First-principles data

PBEsol predicts that tetragonal PrCuAl3 in I4mm, No. 107 (partner: Al(111), face: (1 1 2)) has a DFT-PBEsol W_adh for the interface with Al(111) of 2.05 J/m2 and a ratio of work of adhesion to work of cohesion for the interface with Al(111) (DFT-PBEsol) of 1.048.